Computed values

Crystal; System; Theory; Remark; F Bader charge (ground state) [e]
hydroxylated wurtzite ZnO(0001) with a bridging OH density of 5.6 × 10¹⁴ cm⁻²; "F atom (bonded to Cl; accepting an H bond from O) of intact adsorbed ClF3, at a coverage of 0.92/nm²"; r2SCAN on r2SCAN+rVV10 geometries; "the slab has an unscreened polarization field; partly dissociated, with a bond stretched by over 18%; at best metastable, as a reacted form is lower; a bond of the surface opens"; -0.57